Simulation summary

triclinic Gd2Co2B3C (space group P1, #1) | DFT-PBEsol | longest distance from Gd to its first shell of neighbours: 3.115 Å